Computed values

Formula, System, Functional, Remark, "Infrared intensity (per cell, field normal to the surface) [km/mol]"
OH-terminated α-cristobalite SiO2(101) with 4.9 single Si-OH groups per nm², "band of the bend of OH bonded to Si (mixed with the Si-O stretch of OH bonded to Si; motion of the slab's own bonds; 5 modes per cell) at the reacting site after the step O-SiMe3* + BCl3 → O-BCl2* + SiMe3Cl (earlier: SiMe3(NMe2) binds at O-H and loses NMe2 as HNMe2), 1.6 nm² surface cell", r2SCAN+rVV10, not checked against measurements; the product may have lower forms, 410